{"compound": "Au₂In₂SnBi", "space_group": "R3m, #160", "method": "HSE06 hybrid DFT", "density of states within about 0.4 eV of the Fermi level [states/eV per atom]": 0.331}
{"compound": "Ag₃CuIn₈", "space_group": "P422, #89", "system": "neutral Ag vacancy (site 3 of 3), supercell of 24 atoms", "method": "GGA-PBEsol", "density of states within about 0.4 eV of the Fermi level [states/eV per atom]": 0.400}
{"compound": "ThSi2-type yttrium disilicide", "space_group": "I4₁/amd, #141", "system": "substitutional Ag on the Si site, 1 of 20 replaced", "method": "r2SCAN meta-GGA", "density of states within about 0.4 eV of the Fermi level [states/eV per atom]": 0.391}
{"compound": "SrRh₂Zn", "system": "(11-20) film, slab thickness of about 11 Å, indexed in the ordered cell, Rh atoms nearest the surface replaced with Ir", "method": "HSE06 hybrid DFT", "density of states within about 0.2 eV of the Fermi level [states/eV per atom]": 0.519}
{"compound": "TiCl2", "space_group": "R3m", "system": "sheet, 1 layer", "method": "HSE06+D3(BJ)", "ionization energy [eV]": 4.51}
{"compound": "LiPd₂", "space_group": "Fd-3m, #227", "system": "neutral Pd vacancy, 24-atom supercell, Li-rich conditions", "method": "DFT-LDA", "remark": "doubtful: it includes the strain energy of another functional's geometry", "formation energy [eV]": 2.03}
{"compound": "Sc₃ZrN₄", "space_group": "Cmmm, #65", "system": "substitutional O on the N site (next to 4 Sc and 2 Zr), 1 of 16 replaced", "method": "TM", "remark": "doubtful: it includes the strain energy of another functional's geometry", "substitution energy [eV]": -2.16}
{"compound": "BaVNiAs₂", "space_group": "I-4m2, #119", "method": "PBEsol+DMFT", "largest lasting moment of a d shell in the paramagnet [μB]": 0.973, "largest instantaneous moment of a d shell [μB]": 2.107, "mass enhancement of the quasiparticles": 1.956}